underdense amorphous InGaZnO4 of density 4.75 g/cm³, O atom (bonded to 1 In and 2 Ga at 1.83 to 2.12 Å), defect-free, quenched sample 2 / HSE06 on r2SCAN geometries (remark: such values missed their lab check; a learned potential made the glass) / oxygen-17 quadrupolar coupling C_Q: 5.07 MHz